Simulation summary

## 4H-SiC (space group P63mc), interstitial W, 4H polytype, neutral
r²SCAN + T-matrix results
remark: not checked against measurements
lowest resonant phonon-scattering frequency (sharp or broad, from the scattering phase shifts): 4.2 THz